Q: What does r2SCAN+rVV10 give for Rb$_2$LiSrBr$_5$ [Cmc2$_1$]?
A: The electron effective mass along a is 0.33 mₑ, the electron effective mass along c is 0.41 mₑ and the electron effective mass along b is 0.45 mₑ.